First-principles data

orthorhombic Fe2OF3 [Imma, no. 74] | r2SCAN+U | site moments (O): 0.21 μB
cubic La2Sn2O7 [Fd-3m, no. 227] | HSE06 | calculated band gap: 4.40 eV [experiment: optical gap 3.93 eV (cubic, hydrothermal powder, 13 nm crystallites, from absorption edge, UV-vis diffuse reflectance)]
orthorhombic Cu2ZnF6 [Pnnm, no. 58] | r²SCAN | magnetic moment: 0.00 μB/atom
tetragonal Na2InBS4 [I-4, no. 82] | r2SCAN shifted to the HSE06 gap | refractive index at 589 nm (across c): 2.28 | refractive index at 589 nm (along c): 2.24